| Compound | Space group | System | Theory | Remark | Result |
|---|---|---|---|---|---|
| PtNi₄ | I4/m | neutral nickel vacancy defect (Vac_Ni), supercell size: 30 atoms | HSE12 | doubtful: the cells may be in different spin or electronic states, so their differences needn't come from the stated change | density of states within about 0.4 eV of the Fermi level 0.245 states/eV per atom; spin polarisation near the Fermi level -24.46 %; net spin moment of the cell 23.23 μB; largest spin moment on one atom 1.268 μB |
| AmOCl | P4/nmm | neutral chlorine vacancy defect (Vac_Cl), supercell size: 24 atoms | LDA+U | doubtful | density of states within about 0.4 eV of the Fermi level 0.297 states/eV per atom; spin polarisation near the Fermi level 100 % |
| Hf₃Ti₂Ge₃ | P6₃/mcm | silicon at the germanium position (Si_Ge), on 1 of 12 sublattice sites | vdW-DF2 | - | density of states within about 0.4 eV of the Fermi level 0.655 states/eV per atom |
| ZrPtIn | F-43m | nickel at the platinum position (Ni_Pt), on 1 of 8 sublattice sites | LDA | doubtful: the average over energy may be far from the value at the Fermi level itself, and can even change the other way | density of states within about 0.4 eV of the Fermi level 1.183 states/eV per atom |